Calculated properties

At the BEEF-vdW level, Ge substituting for Ga in In2GaAl3As6 in P1 (1 in 4) (remark: doubtful: it includes the strain energy of another functional's geometry) shows a substitution energy of 1.16 eV.

At the HSE06 level, an YRh₂Zn₂(100) slab in No. 127 (thickness t = 7.2 Å) (remark: doubtful: it includes the strain energy of another functional's geometry) shows a surface energy γ of 1.67 J/m^2.

According to vdW-DF3-opt1, a CsF₂(001) slab in No. 139 (thickness t = 10.7 Å) has a mean density of states in a window of roughly ±0.2 eV centred on EF of 0.927 states/eV per atom.

According to rVV10, the Ce_W defect in 2H-WTe₂ (1 out of 8) has a computed gap between the highest occupied and lowest unoccupied levels of 0.000 eV.

According to PBEsol+DMFT, Mn₄NiPd₃ in No. 139 (remark: not the ground state) has a largest screened d-shell local moment in the paramagnetic phase of 3.846 Bohr magnetons and a max. instantaneous d moment of 3.943 Bohr magnetons.

At the r²SCAN level, Hf substituting for Sc (site 2 of 3) in Sc6AlN7 in Immm (8.33% Hf) shows an a-axis lattice constant of 3.133 Å, a b-axis lattice constant of 4.474 Å, a c-axis lattice parameter of 21.94 Å, a mean dopant-site bond length (CN = 6) of 2.216 Å and a relative variation of the volume per atom of 0.081 %.

According to GGA-PBEsol, the neutral V_Pd defect (next to 4 Hf and 8 Pd) in HfFePd₆ in No. 123 (32-atom simulation cell) has an average outward displacement of the defect's nearest neighbors of -0.039 Å and a greatest distance moved by any host atom of 0.054 Å.

According to PET-OMat-S (machine-learned potential), the Al_Si defect (site 2 of 3) in ordered Ge₀.₁₂₅Si₀.₈₇₅ in No. 121 (1 out of 28) has a substitution energy of 0.65 eV.

According to M06, InGaAl₄Sb₄As₂ in No. 8 has a computed band gap of 1.35 eV.

At the MACE-MPA-0 (machine-learned potential) level, NaAg₂Bi₃ZrS₈ in No. 12 shows an E_f of -0.62 eV/atom.

At the HSE06 level, a Sr₂RuH₆(110) slab in No. 225 (thickness t = 5.3 Å) shows a computed band gap of 3.16 eV.

According to PBEsol+DMFT, a ZrNi₂Al₅(100) slab in No. 139 (thickness t = 4.0 Å) has a largest screened d-shell local moment in the paramagnetic phase of 0.047 Bohr magnetons, a max. instantaneous d moment of 0.934 Bohr magnetons and a quasiparticle mass enhancement 1/Z of 1.061.